DFT results

When Fe3 Ga1 O6 [No. 33] (transition: Curie) is calculated with r2SCAN+U fit to orders, the TC^MFA (total-energy mapping) is 684 K, the Weiss temperature θ from a fit to spin-configuration energies is -798 K, the magnon bandwidth W from a fit to the energies of magnetic configurations is 100 meV and the spin stiffness D (fit to magnetic orderings) is 174 meV Å².